Calculated properties

| compound | symmetry | system | functional | remark | ΔE_sub [eV] |
|---|---|---|---|---|---|
| Be2SnGeP4 | I-4 | germanium-site silicon, site fraction 1/4 | PET-MAD-S 1.6 (machine-learned potential) | - | -0.4 |
| L1₂-ordered Pt3Ag | - | platinum-site molybdenum, site fraction 1/24 | rev-vdW-DF2 | doubtful: it includes the strain energy of another functional's geometry | -0.3 |